| formula | space group | system | functional | remark | isotropic ⁶⁹Ga hyperfine coupling a [MHz] | axial ⁶⁹Ga hyperfine coupling b (A∥ = a + 2b) [MHz] |
|---|---|---|---|---|---|---|
| wurtzite GaN | P63mc | Li on Ga's site next to Sn on Ga's site, charge 0, spin 1/2, about C1 symmetry, nucleus: Ga with 4 N at 1.92 to 1.95 Å, 1.94 Å from the atom with the most spin | PBEsol on HSE06 geometries | the isotropic part lacks core polarization | -73.6 | -1.57 |